DFT results

1. Cu2 La2 Ni1 (space group C2/m, no. 12): r2SCAN meta-GGA mean Bader charge (La) 1.28 e, mean Bader charge (Ni) -0.87 e, mean Bader charge (Cu) -0.85 e
2. Ca2 Ge2 Ni1 (space group C2/m, no. 12): r2SCAN meta-GGA unscreened plasma energy of free electrons 3.23 eV, least unscreened plasma energy over polarisations 2.27 eV, lowest plasmon 14.36 eV, sunlight absorbed by an opaque piece 52 %, daylight through a 10 nm film 28 %, width of hyperbolic range 0.00 eV
3. Bi1 O1 Sb1 Sr4 (space group I4mm, no. 107): r²SCAN+rVV10 gap slope with pressure -46.7 meV/GPa, computed gap slope with log volume 1.91 eV, computed least direct gap slope with log volume 1.57 eV, hydrostatic bulk modulus 40.9 GPa
4. Cs3Ba2CeO6 (space group C2/m): HSE06 hybrid DFT computed least direct gap 0.36 eV
5. Cr1 Ta1 W4 (space group P4/mmm, no. 123): r2SCAN meta-GGA absorption of a small sphere in water (400 to 700 nm) 11 μm²/μm³, absorption of a small sphere in water (700 to 1350 nm) 4.0 μm²/μm³
6. Cr1 Mo2 Rh9 (space group P4/mmm, no. 123): r2SCAN meta-GGA plasma frequency 4.94 eV, rms Fermi velocity 4.23 ×10⁵ m/s, resistivity times mean free path 9.50 ×10⁻¹⁶ Ω m², lowest plasma frequency 4.04 eV, highest plasma frequency 5.33 eV, resistivity times mean free path along best axis 8.03 ×10⁻¹⁶ Ω m²
7. Rh1 Si2 Sr1 Zn1 (space group I-4m2, no. 119): r2SCAN meta-GGA resistivity times mean free path along worst axis 13.2 ×10⁻¹⁶ Ω m²
8. Bi1 F11 Mo2 (space group Ibam, no. 72): r²SCAN+U electron mass (along b) 2.4 m_e, electron mass (along a) 3.7 m_e, electron mass (along c) 31 m_e
9. Ca1 Se8 Y6 (space group Fm-3m, no. 225): r²SCAN+rVV10 absorption of a small sphere in water (400 to 700 nm) 9.9 μm²/μm³, absorption of a small sphere in water (700 to 1350 nm) 32 μm²/μm³
10. Ba2 Ga1 Mn1 Se5 (space group Cmc2_1, no. 36): HSE06 hybrid DFT computed least direct gap 0.20 eV
11. Mo1 O4 Sc1 (space group Pbcn, no. 60): r²SCAN+U quadrupole coupling size (Mo) 4.55 MHz, highest NQR line (Mo) 1.33 MHz
12. KHg2RhF8 (space group P2/m): r2SCAN meta-GGA electrons per atom (filled shells, F 2p) 5.6, band centre from the valence band top (filled shells, F 2p) -4.07 eV
13. Am1 Ga1 O3 (space group P6_3/mmc, no. 194): r²SCAN shifted to the HSE06 gap refractive index at long wavelengths 2.10, electronic permittivity 4.41, refractive index at 589 nm 2.27, birefringence at long wavelengths 0.114, birefringence at 589 nm 0.332, onset of direct absorption at 1 per μm 2.11 eV
14. As1 C2 Hf4 Te1 (space group P-6m2, no. 187): r2SCAN meta-GGA mean interband ε2 from 800 to 2500 nm 24
15. Ga1 Ni1 Rh2 (space group P4/mmm, no. 123): r2SCAN meta-GGA elastic constant (C11) 356 GPa, elastic constant (C12) 127 GPa, elastic constant (C13) 174 GPa, elastic constant (C33) 310 GPa, elastic constant (C44) 126 GPa, elastic constant (C66) 63.1 GPa
16. Ba5 La3 Se8 (space group R-3m, no. 166): r²SCAN+rVV10 band centre from the Fermi level (filled shells, Se 4p) -3.90 eV